First-principles data

[HSE06-D3(BJ)//r2SCAN+rVV10] noncrystalline HfO2 having OH at an areal density of 6.7 per nm², plus the surface species produced by Ru(dmbd)(CO)3 → Ru(dmbd)(CO)2* + CO, reaction Ru(dmbd)(CO)2* + H2 → Ru(dmbd)(CO)(H2)* + CO, 1.19 nm² supercell (remark: not checked against measurements; one patch of a glass that a learned potential made; the precursor's own reaction is doubtful): reaction energy (from the separated reactants to the adsorbed products) = 0.88 eV, desorption energy of the gaseous product = 0.32 eV